| formula | symmetry | system | functional | remark | result |
|---|---|---|---|---|---|
| Rh5Co7 | P3m1 | - | HSE06 | doubtful: the run may have ended in a false, metastable or unconverged electronic or spin state | N(E) within ~0.4 eV of EF 0.452 states/eV per atom; spin polarization near the Fermi level -23.67 % |
| Ca₅Pd₂Ge | Fmmm, #69 | - | N12 | - | N(E) within ~0.4 eV of EF 0.546 states/eV per atom |
| B2 RuAl | Pm-3m | Re substituting for Al, 1 in 16 | HSE06 | - | N(E) within ~0.4 eV of EF 0.490 states/eV per atom |
| hcp Al | - | - | optPBE-vdW | - | N(E) within ~0.4 eV of EF 0.435 states/eV per atom |
| Mo₃Ir | Pm-3n, #223 | - | HSEsol | - | N(E) within ~0.4 eV of EF 0.898 states/eV per atom |
| IrSn2 | Fm-3m | Be substituting for Sn, 12.5% Be | LDA | - | N(E) within ~0.4 eV of EF 0.481 states/eV per atom |
| CuGa₅O₈ | F-43m, #216 | S substituting for O (next to 4 Ga), 1 in 16 | LDA | - | N(E) within ~0.4 eV of EF 0.297 states/eV per atom; net spin magnetic moment per cell 0.000 Bohr magnetons; maximum site-projected spin moment 0.000 Bohr magnetons |
| Sr₅Ag₂Zn | Fmmm, #69 | - | HSE06 | - | N(E) within ~0.4 eV of EF 0.658 states/eV per atom |
| La2Pd3AgGe4 | P-4m2 | - | mTASK | - | N(E) within ~0.4 eV of EF 0.400 states/eV per atom |
| MoPtNi₄ | F-43m, #216 | - | r2SCAN | - | N(E) within ~0.4 eV of EF 0.960 states/eV per atom |
| TaMo3S3Se5 | P3m1 | neutral Cu interstitial, 36-atom cell | LDA | - | N(E) within ~0.4 eV of EF 0.216 states/eV per atom |
| Hf3Rh4In | R-3m | neutral Hf vacancy (14-fold site), 32-atom cell | r2SCAN | - | N(E) within ~0.4 eV of EF 0.626 states/eV per atom |